Simulation summary

Task: estimate the HSE06 hybrid DFT result for trigonal Sc$_2$In$_3$AlN$_6$ (space group P3m1, trigonal) (+3.6% biaxial strain parallel to (0001)).
Answer: strain perpendicular to the (0001) plane -1.613 %

Q: What does r2SCAN meta-GGA give for rhombohedral InScZnO$_4$ (space group R3m, rhombohedral) (+1% biaxial strain parallel to (0001))?
A: The strain perpendicular to the (0001) plane is -0.861 %.

Q: What does HSE06 hybrid DFT give for CdZn5Se4Te2 (space group P31m) (-1.6% biaxial strain in the (0001) plane)?
A: The strain perpendicular to the (0001) plane is 0.999 %.

Q: What does r2SCAN meta-GGA give for rhombohedral MnZrO$_3$ (space group R3c, rhombohedral) (+1.5% biaxial strain parallel to (0001))?
A: The strain perpendicular to the (0001) plane is -1.520 %.

Task: estimate the HSE06 hybrid DFT result for Sc5CuSe6S2 (space group R3m) (-1% biaxial strain in the (0001) plane).
Answer: strain perpendicular to the (0001) plane 0.879 %

Q: What does r²SCAN+D3(BJ) give for rhombohedral Pt$_2$Se$_3$ (space group R$\bar{3}$m, rhombohedral) (-3% biaxial strain parallel to (0001))?
A: The strain perpendicular to the (0001) plane is 4.994 %.

Q: What does r²SCAN+rVV10 give for Ta2MoSe4Te2 (space group P3m1) (+3% biaxial strain in the (0001) plane)?
A: The strain perpendicular to the (0001) plane is -1.056 %.

Q: What does r2SCAN meta-GGA give for rhombohedral Co$_4$ZnSi$_3$ (space group R3, rhombohedral) (-0.8% biaxial strain parallel to (0001))?
A: The strain perpendicular to the (0001) plane is 0.566 %.

Task: estimate the r2SCAN meta-GGA result for rhombohedral Cu$_2$Al$_5$ (space group R$\bar{3}$m, rhombohedral) (+1.6% biaxial strain parallel to (0001)).
Answer: strain perpendicular to the (0001) plane -0.994 %

Q: What does r2SCAN meta-GGA give for rhombohedral Ga$_3$In$_4$As$_4$Sb$_3$ (space group R3m, rhombohedral) (+2% biaxial strain parallel to (0001))?
A: The strain perpendicular to the (0001) plane is -1.005 %.

Task: estimate the r²SCAN+D3(BJ) result for hexagonal Sb$_2$Si$_3$S$_9$ (space group P6$_3$/m, hexagonal) (+2% biaxial strain parallel to (0001)).
Answer: strain perpendicular to the (0001) plane -1.799 %

Task: estimate the HSE06+D3 result for trigonal In$_4$Ga$_2$Te$_3$Se$_3$ (space group P3m1, trigonal) (+2.4% biaxial strain parallel to (0001)).
Answer: strain perpendicular to the (0001) plane -1.831 %

Q: What does r2SCAN meta-GGA give for rhombohedral ZrTi$_6$Sn$_4$ (space group R$\bar{3}$m, rhombohedral) (-2% biaxial strain parallel to (0001))?
A: The strain perpendicular to the (0001) plane is 0.930 %.

Task: estimate the HSE06+D3 result for rhombohedral In$_3$GaSe$_4$ (space group R3m, rhombohedral) (-1% biaxial strain parallel to (0001)).
Answer: strain perpendicular to the (0001) plane 2.121 %

Task: estimate the r2SCAN meta-GGA result for hexagonal VCo$_3$ (space group P6$_3$/mmc, hexagonal) (-1.5% biaxial strain parallel to (0001)).
Answer: strain perpendicular to the (0001) plane 0.745 %

Task: estimate the r2SCAN meta-GGA result for trigonal Mg$_3$Pd$_4$Ga$_2$ (space group P$\bar{3}$m1, trigonal) (+1.2% biaxial strain parallel to (0001)).
Answer: strain perpendicular to the (0001) plane -0.890 %

Task: estimate the r2SCAN meta-GGA result for rhombohedral IrCo$_4$Ni$_2$ (space group R3m, rhombohedral) (-3% biaxial strain parallel to (0001)).
Answer: strain perpendicular to the (0001) plane 1.839 %

Q: What does r2SCAN meta-GGA give for rhombohedral K$_2$Li$_2$SrP$_2$ (space group R$\bar{3}$m, rhombohedral) (-3% biaxial strain parallel to (0001))?
A: The strain perpendicular to the (0001) plane is 9.779 %.

Q: What does r2SCAN meta-GGA give for rhombohedral MgZn$_6$Se$_5$Te$_2$ (space group R3m, rhombohedral) (-1.6% biaxial strain parallel to (0001))?
A: The strain perpendicular to the (0001) plane is 0.978 %.

Q: What does DFT (PBEsol) give for CuGa4MnSe8 (space group R3m) (+3% biaxial strain in the (0001) plane)?
A: The strain perpendicular to the (0001) plane is -1.997 %.

Q: What does r2SCAN meta-GGA give for hexagonal Ti$_2$SnN (space group P6$_3$/mmc, hexagonal) (-1% biaxial strain parallel to (0001))?
A: The strain perpendicular to the (0001) plane is 1.181 %.

Q: What does r2SCAN meta-GGA give for hexagonal PtZn$_2$Ge (space group P6$_3$/mmc, hexagonal) (+1.5% biaxial strain parallel to (0001))?
A: The strain perpendicular to the (0001) plane is -0.613 %.

Q: What does HSE06+D3 give for rhombohedral TiSnPtS$_6$ (space group R3, rhombohedral) (-1% biaxial strain parallel to (0001))?
A: The strain perpendicular to the (0001) plane is 0.883 %.

Q: What does r2SCAN meta-GGA give for hexagonal Nb$_4$ZnC$_2$As (space group P$\bar{6}$m2, hexagonal) (+0.75% biaxial strain parallel to (0001))?
A: The strain perpendicular to the (0001) plane is -0.628 %.

Q: What does r²SCAN+D3(BJ) give for Zr2TiS2Se4 (space group P3m1) (+1% biaxial strain in the (0001) plane)?
A: The strain perpendicular to the (0001) plane is -0.474 %.

Task: estimate the HSE06 hybrid DFT result for Be3N2 (space group P63/mmc) (+3% biaxial strain in the (0001) plane).
Answer: strain perpendicular to the (0001) plane -1.033 %

Q: What does HSE06 hybrid DFT give for hexagonal zinc metatitanate (+1% biaxial strain parallel to (0001))?
A: The strain perpendicular to the (0001) plane is -0.790 %.

Q: What does r2SCAN meta-GGA give for rhombohedral BaLa$_2$Ir (space group R$\bar{3}$m, rhombohedral) (+1% biaxial strain parallel to (0001))?
A: The strain perpendicular to the (0001) plane is -0.642 %.

Q: What does r²SCAN+rVV10 give for Hf3SSe2Te3 (space group P3m1) (+0.8% biaxial strain in the (0001) plane)?
A: The strain perpendicular to the (0001) plane is -0.472 %.

Task: estimate the r2SCAN meta-GGA result for D019 V3Sn (space group P63/mmc) (-0.5% biaxial strain in the (0001) plane).
Answer: strain perpendicular to the (0001) plane 0.353 %

Task: estimate the HSE06 hybrid DFT result for InGaAl5P7 (space group R3m) (under biaxial strain of +2% in the (0001) plane).
Answer: strain perpendicular to the (0001) plane -0.995 %

Q: What does HSE06 hybrid DFT give for rhombohedral HfV$_3$O$_6$ (space group R$\bar{3}$, rhombohedral) (-1.6% biaxial strain parallel to (0001))?
A: The strain perpendicular to the (0001) plane is 1.239 %.